DFT results

Compound, Symmetry, Case, Theory, Remark, Result
CH3C(O)CHCCH2 on the Si-terminated (111) surface of NiSi2, -, -, rev-vdW-DF2, this method missed its lab check on binding energies, "ΔG_ads (harmonic approximation, 200 °C, 10 Pa) -1.22 eV; ΔG_ads (harmonic approximation, 300 °C, 10 Pa) -0.89 eV; ΔG_ads (harmonic approximation, 400 °C, 10 Pa) -0.57 eV"
gas-phase ion-pair formation e⁻ + HfCpMe2 → HfCpMe⁺ + CH3⁻ + e⁻, -, -, PBE0-D3(BJ)//ωB97X-D3(BJ), not checked against measurements, 0 K thermochemical limit for the reaction 9.10 eV
amorphous Al2O3 with 7.2 OH per nm², -, "MoCl5 adsorbed on a full inhibitor layer of ethanethiol (bound by EtSH + OH* → C2H5S* + H2O; 4.5 per nm²), 1.11 nm² cell", HSE06-D3(BJ)//r²SCAN+rVV10, not checked against measurements; one patch of a glass that a learned potential made; the slab has a lower form, molecular adsorption energy (negative if bound) -1.31 eV
SiC (silicon carbide), No. 186, "4H polytype, pure shear stress on the (10-11) plane in the [-12-10] direction", r2SCAN meta-GGA, -, normal strain ε_n across the shear plane at γ = 21% 2.2 %; normal strain ε_n across the shear plane at γ = 24.5% 2.8 %; normal strain ε_n across the shear plane at γ = 28% 3.3 %; normal strain ε_n across the shear plane at γ = 31.5% 3.8 %; normal strain ε_n across the shear plane at γ = 35% 4.1 %
OH-terminated amorphous HfO2 (6.7 OH nm⁻²), -, "tetrakis(tert-butoxo)hafnium adsorbed on a full inhibitor layer of trimethoxy(propyl)silane (bound by Si(nPr)(OMe)3 + H* → SiC5H13O2* + CH4O; 2.5 per nm²), less one molecule per cell,, 1.19 nm² periodic slab, gas held at 10 Pa", transition-state theory on optB88-vdW//r²SCAN+rVV10, not checked against measurements; crowded by its periodic images; one patch of a glass that a learned potential made; with estimated vibrations, "log10 θ_eq of the intact molecule at 250 °C, neglecting reactions -2.6"
IrAl, Pm-3m, "slip by [001] on (110), under 2% tensile biaxial strain in the plane", PBEsol on r²SCAN geometries, not checked against measurements, unstable stacking fault energy γ_usf with relaxation only normal to the slip plane 1911 mJ/m²
CCHCHCHC adsorption on Ru/Si-terminated CsCl-type RuSi(110), -, -, rev-vdW-DF2, -, q_Bader(ads) -2.03 e; Δφ on adsorption at 0.97 nm² per adsorbate -0.46 eV; wavenumber of the stiffest harmonic adsorbate mode 3064 1/cm
amorphous 2:1:1 indium-gallium-zinc oxide, -, "In atom (bonded to 6 O; 2.87 Å from the defect) at an O vacancy (charge +2; the missing O was bonded to 4 In; nearest metals In at 2.1 Å, In at 2.2 Å, In at 2.6 Å, In at 2.9 Å and In at 3.5 Å)", r2SCAN meta-GGA, "not checked against measurements; a learned potential made the glass; without the cell's charged background, about 0.2 eV higher per unit of positive charge; with the core hole its sign may differ", initial-state In 1s binding energy relative to the average for indium in the defect-free film 0.43 eV; initial-state ΔBE(In 1s) vs. the same atom without the defect 0.16 eV
hydroxyl-covered hexagonal La2O3(0001) bearing 10.0 OH groups per square nanometer, -, "O atom (in ClMoO2; bonded to Mo, and to La of the surface; accepting an H bond from O) of the adsorbed product of the step O-H* + MoO2Cl2 → O-MoO2Cl* + HCl, adsorbed at a surface density of 0.83 × 10¹⁴ per cm²", r²SCAN ΔSCF on r²SCAN+rVV10 geometries, "its lab check passed, but had no case like this; one of several forms of this termination; the surface is metastable, as it has a lower form; the substrate's O line converged slowly; the product may have lower forms", ΔBE_initial(O 1s) vs. substrate peak 2.02 eV
gas-phase reaction of RhCl(CO)2 with H2 giving the oxidative-addition product RhH2Cl(CO)2, -, -, transition-state theory with Eckart tunneling on CCSD(T)//ωB97X-D3(BJ), "the same calculation in ωB97M-V missed its lab check on rates; overstated, as the saddle lies below the reactants; may be far slower at low pressure; its basis overbinds saddles with such heavy atoms, so the barrier is probably too low", log10 k_HPL at 100 °C (k in cm³/molecule/s) -8.8; log10 k_HPL at 200 °C (k in cm³/molecule/s) -9.0; log10 k_HPL at 300 °C (k in cm³/molecule/s) -9.4; log10 k_HPL at 400 °C (k in cm³/molecule/s) -9.7
bare (110) face of molybdenum, -, "MoCl5 adsorbed on a full inhibitor layer of trichloro(propyl)silane (bound by Si(nPr)Cl3 → SiC3H7* + 3 Cl*; 2.0 per nm²), 1.54 nm² surface unit cell", r²SCAN+rVV10, "not checked against measurements; the inhibitors move aside, over an unknown barrier", molecular adsorption energy (negative if bound) -2.34 eV
amorphous phase of Si2N2O, -, "reaction Si-O + HCl → Si-Cl + H-O of one molecule with one Si-O bond, at one 1.6 Å bond picked as typical, with the attacked Si bonded to 3 O and 1 N, and the leaving O to 2 Si at an angle of 145° to the bond, before the molecule comes", r²SCAN+rVV10, a learned potential made the glass, atoms-in-molecules (AIM) charge on the Si undergoing attack 3.23 e; Bader charge of the leaving oxygen -1.65 e
one Hf atom on free-standing 1L 1H-MoS2 with a 21.8°-misoriented 5-7 tilt boundary with S-S bonds, -, -, RPBE on r²SCAN+rVV10 geometries, the same calculation in r2SCAN+rVV10 missed its lab check, "E_ads at the most favorable site, referenced to the isolated atom, positive for binding 7.09 eV; energy relative to an adatom on the pristine sheet at its deepest site -5.16 eV"
Si dangling bond (backed by two N and one O) with added OH near the interface of Si2N2O on Si(001), -, 3.5 Å into the a-Si2N2O from interface 1, HSE06 hybrid DFT, "one site in one model; the site was built around H, so may be tight; a lower structure may be missing; not checked against measurements", "passivation reaction energy (negative if exothermic) exchanging atoms with O2 molecules and H2 molecules (Fermi level at mid-gap of Si) -5.11 eV; ΔE_pass (from H2O, 1/2 H2 released, E_F at Si midgap, negative if exothermic) -2.50 eV"
the gas-phase dissociative ionization e⁻ + InH2F → InHF + H⁺ + 2 e⁻, -, -, r²SCAN-D4//ωB97X-D3(BJ), not checked against measurements, 0 K thermochemical limit for the reaction 16.40 eV
Re3As7, No. 229, at the r2SCAN equilibrium geometry, LAK + Boltzmann transport with a constant mean free path, not checked against measurements, "orbital contribution to the transverse MR ratio (3-axis avg., B·λ = 100 T·nm) 5.4 %; orbital contribution to the transverse MR ratio (3-axis avg., B·λ = 1000 T·nm) 130 %; orbital Δρ/ρ (B ∥ I, three-axis average, Bℓ = 100 T nm) 2.0 %; orbital Δρ/ρ (B ∥ I, three-axis average, Bℓ = 1000 T nm) 27 %"
one Mo atom on free-standing graphene with a divacancy whose 4 rim atoms are replaced by N and O in turn, -, -, RPBE on r²SCAN+rVV10 geometries, the same calculation in r2SCAN+rVV10 missed its lab check; a lower state that displaces an atom of the sheet isn't counted, "E_ads at the most favorable site, referenced to the isolated atom, positive for binding 3.44 eV; energy relative to an adatom on the pristine sheet at its deepest site -3.61 eV"
"bare WC(0001), ending in W", -, "MoOCl4 adsorbed, 0.88 nm² surface unit cell", r²SCAN+rVV10, -, "change in the surface-normal dipole moment per cell on adsorption, positive if its positive end is on the vacuum side -0.09 e Å; work function change upon adsorption 0.17 eV; zero-point correction to the adsorption energy, ΔE_ZPE -0.01 eV; harmonic entropy change of adsorption, ΔS_ads(250 °C, 1 bar) -174 J/(mol K)"
amorphous oxide of In and Zn in the atomic ratio 2:1, -, "O atom (bonded to 3 In and 1 Zn; 2.98 Å from the defect) at an O vacancy (charge +2; the missing O was bonded to 3 In and 1 Zn; nearest metals Zn at 1.9 Å, In at 2.3 Å, In at 2.6 Å, In at 2.7 Å and In at 3.2 Å)", HSE06 on r²SCAN geometries, such values missed their lab check; a learned potential made the glass, ¹⁷O quadrupole coupling C_Q (eQV_zz/h) 2.74 MHz
O⁻ + V(OH)3⁺ ion-pair channel of gas-phase VO(OH)3 under electron impact, -, -, PBE0-D3(BJ)//ωB97X-D3(BJ), not checked against measurements, 0 K thermochemical limit for the reaction 12.05 eV
perovskite SrTiO3 supercell of 4 formula units with 1 Ti replaced by Sc and another 1 by Ta, -, "stress-free P1 cell, most stable ordering found, pseudocubic frame with a ≤ b ≤ c", DFT (PBEsol), not checked against measurements, a-axis lattice constant 3.945 Å; cell parameter along the b axis 3.950 Å; c lattice parameter 3.970 Å; formula-unit volume 61.85 Å3; avg. ∠M–X–M (X = anion linking MX₆ octahedra) 165.8 °; max. cell-angle deviation from 90° 0.1 °
aqueous Si-N acid hydrolysis of Si(OH)3-NH2 (SiN cluster model) with H3O⁺, -, "no further explicit waters, etchant at 1 mol/L, associative path", DLPNO-CCSD(T)/CBS//B3LYP-D4 plus ωB97M-V/SMD solvation, "this method missed its lab check; the change with temperature is unreliable; with so few waters the separated reactants lie too high, so the etchant seems too reactive; ωB97M-V's Si-N barriers are far below those from measured etch rates", "log₁₀(k_TST/s⁻¹) per bond (80 °C, [etchant] = 1 M) 2.0; log₁₀(k_TST/s⁻¹) per bond (160 °C, [etchant] = 1 M) 4.0"
low-density a-InGaZnO4 (ρ = 5.53 g/cm³), -, "O atom (bonded to 1 In and 2 Ga; 3.36 Å from the defect) at interstitial H (charge -1; as H on metal; nearest metals Ga at 1.7 Å, Ga at 2.0 Å, Zn at 2.9 Å, Ga at 2.9 Å and Ga at 3.4 Å)", LAK on r²SCAN geometries, such values missed their lab check; a learned potential made the glass; usually not the lowest form at this charge; includes a lasting rearrangement of the glass, ¹⁷O quadrupole coupling C_Q (eQV_zz/h) 4.37 MHz
short-circuited Ag(111)/Hf0.5Zr0.5O2(111)/Ag(111) capacitor with the film in the ferroelectric Pca2_1 phase, -, "6 cation layers, ordered cation arrangement, fcc silver pseudomorphic to the film, single ferroelectric domain, abrupt junctions, P relative to centrosymmetric cubic fluorite", r²SCAN+rVV10, not checked against measurements; the electrode is strained by up to 6.6%; an electrode reconstructed, P_z(film center)/P_z(bulk) 77 %
gas-phase reaction HfCp2H2 → HfCp2H + H, -, -, a collision-limit estimate on ωB97M(2)//PBE0-D3(BJ), not checked against measurements, log10 of the upper-bound first-order rate constant (s⁻¹) in the high-pressure limit at 200 °C -17.7; log10 of the upper-bound first-order rate constant (s⁻¹) in the high-pressure limit at 300 °C -11.7; log10 of the upper-bound first-order rate constant (s⁻¹) in the high-pressure limit at 400 °C -7.5
one Au adatom on free-standing monolayer 1H-MoS2 with three vacant S columns around one ring, -, -, r²SCAN+rVV10, this method missed its lab check, "E_ads at the most favorable site, referenced to the isolated atom, positive for binding 4.20 eV; ΔE_TS for atom permeation, referenced to the gas-phase atom -2.70 eV; formation energy at the most stable site, referenced to bulk Au -0.38 eV; energy relative to bulk Au at the transition state for passing through 1.12 eV; energy relative to an adatom on the pristine sheet at its deepest site -3.16 eV; transition-state energy for passing through the sheet, relative to an adatom on the pristine sheet -1.65 eV"
gas-phase reaction W(NEtMe)6 → WH(NEtMe)5 + MeN=CHMe, -, -, ωB97M-V//PBE0-D3(BJ), not checked against measurements, enthalpy of activation at 298 K (one step) 258.4 kJ/mol; Gibbs activation energy of the one-step reaction at 298 K and 1 bar 262 kJ/mol; Gibbs activation energy of the one-step reaction at 500 K and 1 bar 263 kJ/mol; Gibbs activation energy of the one-step reaction at 700 K and 1 bar 265 kJ/mol
reaction TiCpCl2* + AlH(CH3)2Cl* → Ti(CH3)CpCl2* + AlH(CH3)Cl* on Al-terminated γ-TiAl(110), -, -, harmonic transition-state theory on rev-vdW-DF2, "this method missed its lab check on barriers; a bond is so stretched that an adsorbate may be little more than its pieces; the barrier may be far too high, as the path may not begin at the reactant's lowest pose; only an estimate, as no saddle converged; further bonds break past the saddle", log10 of the forward reaction rate per site in s⁻¹ at unit coverages and 200 °C -1.2; log10 of the forward reaction rate per site in s⁻¹ at unit coverages and 300 °C 1.1; log10 of the forward reaction rate per site in s⁻¹ at unit coverages and 400 °C 2.7
amorphous Si3N4 with 4.3 F and 4.3 NH per nm², -, "inhibitor layer of aniline (bound by aniline → C6H6N* + H*, opening a bond of the surface), 1.16 nm² cell", r²SCAN+rVV10, this method missed its lab check on layers' densities and losses; one patch of a glass that a learned potential made; the slab has a lower form; this layer may not form, reaction energy per additional molecule on increasing the coverage from 0 to 0.9 nm⁻² -1.58 eV; reaction energy per additional molecule on increasing the coverage from 0.9 to 1.7 nm⁻² -1.28 eV; reaction energy per additional molecule on increasing the coverage from 1.7 to 2.6 nm⁻² -1.26 eV; reaction energy per additional molecule on increasing the coverage from 2.6 to 3.4 nm⁻² -0.93 eV; reaction energy per additional molecule on increasing the coverage from 3.4 to 4.3 nm⁻² -0.50 eV
bare (111) face of copper, -, "reaction PhSH → SPh* + H* (by S-H scission; PhSH = benzenethiol), 0.88 nm² surface unit cell", optB88-vdW//r²SCAN+rVV10, r2SCAN+rVV10 missed its lab check on barriers, activation energy from the adsorbed state 0.62 eV; ΔE‡ relative to the separated reactants -0.35 eV
amorphous 1:3:2 indium-gallium-zinc oxide, -, "Ga atom (bonded to 4 O; 3.45 Å from the defect) at an O vacancy holding one H (charge +1; as H on metal; the missing O was bonded to 1 In, 1 Ga and 2 Zn; nearest metals Ga at 1.8 Å, Zn at 1.9 Å, In at 2.4 Å, Zn at 2.6 Å and Ga at 3.6 Å)", r2SCAN meta-GGA, such values missed their lab check; a learned potential made the glass, C_Q (e²qQ/h) of ⁷¹Ga 19.8 MHz; asymmetry parameter of the nuclear quadrupole interaction 0.64
twofold-coordinated N with a dangling bond (bonded to two Si) near the Si3N4/Si(001) interface, -, "3.0 Å into the amorphous Si3N4 from interface 1, total charge 0, reaction: N• + H2 → N-H + H", HSE06 hybrid DFT, "one path at one site in one model; the released atom ends up bonded, not free; an end point may not be fully relaxed; more than one step, with one saddle converged; not checked against measurements", apparent activation energy relative to the separated neutral dangling bond and gas-phase H2 0.67 eV